Calculated properties

MoRu (space group P-6m2)
functional: vdW-DF-cx
mean density of states in a window of roughly ±0.2 eV centred on EF: 0.898 states/eV per atom
average band velocity magnitude at EF: 5.100 10⁵ m/s

CuGaW2O8 (space group P2), -4.5% biaxial strain in the (001) plane, other dimensions held
functional: PBE
mean nearest-neighbour (NN) spacing: 1.872 Å
shortest O nearest-neighbour distance: 1.811 Å
longest O–X distance (X = first-shell neighbor): 2.103 Å

CdHgS₂ (space group P-4m2), (001) in-plane biaxial strain of -0.75%
functional: GW (G₀W₀@PBE)
theoretical lowest direct band-gap energy E_dir: 0.715 eV

RuMoN₂ (space group P-6m2), lattice parameters set to TiMoN₂ values
functional: PBE
theoretical band gap: 0.0 eV

LiAgSiO₃ (space group Pmm2)
functional: PBE
cell volume per atom: 13 Å^3/atom

RuCo₃Si₄ (space group R3), under biaxial strain of +1.5% in the (0001) plane, other dimensions fixed
functional: CHGNet 0.3.0 (machine-learned potential)
elastic strain energy: 6.641 meV per atom
average in-plane normal stress (+ tensile, − compressive): 6.008 GPa

TiSiO4 (space group Cmmm)
functional: mBJ
effective mass of electrons: 1.09 m_0

GaAlN₂ (space group Pmn2₁), (100) in-plane biaxial strain of -3%
functional: PW91
hole eff. mass (directional harmonic avg.): 0.601 m_0

Fe₄GeSi₃ (space group R3)
functional: PBEsol
remark: without LO-TO splitting
highest-frequency Γ mode without LO–TO splitting: 463 cm^-1

VWO5 (space group Pmm2), +4.5% biaxial strain in the (001) plane
functional: PBE
mean density of states in a window of roughly ±0.4 eV centred on EF: 0.271 states/eV per atom
spin polarization near the Fermi level: 31.69 %
largest local magnetic moment (spin contribution): 0.683 Bohr magnetons
elastic strain energy: 64.43 meV per atom
average in-plane normal stress (+ tensile, − compressive): 16.02 GPa

SrTaP2Cl (space group Ima2)
functional: PBEsol
cell volume per atom: 23 Å^3/atom

Co3Pt3Fe2 (space group R3m)
functional: MACE-MPA-0 (machine-learned potential)
C44: 47.18 GPa

SnSO₄ (stannous sulfate) (space group Pnma), at a pressure of 6 GPa
functional: rVV10
lowest ω_opt(Γ) (< 0 if imaginary): 26.07 cm^-1

Ba₂CaZr₃O₉ (space group P-3m1)
functional: LDA
remark: doubtful: it includes the strain energy of another functional's geometry
ΔHf: -3.7 eV/atom

Ti₄AgCu₃ (space group Amm2), (001) in-plane biaxial strain of -1%
functional: PBEsol
lattice constant a: 3.080 Å
b-axis lattice constant: 6.188 Å
c-axis length: 12.06 Å
density: 7.078 g cm⁻³
mean nearest-neighbour (NN) spacing: 2.586 Å
shortest Ag nearest-neighbour distance: 2.647 Å

LuYAg6 (space group R-3m)
functional: PBEsol
mean density of states in a window of roughly ±0.2 eV centred on EF: 0.553 states/eV per atom